gaseous BHCl2, name: dichloroborane / ωB97X-D3(BJ) / B-H distance: 1.186 Å / B-Cl distance (center to ligand): 1.737 Å / Cl-B-Cl angle: 120 degrees / Cl-B-H angle: 120 degrees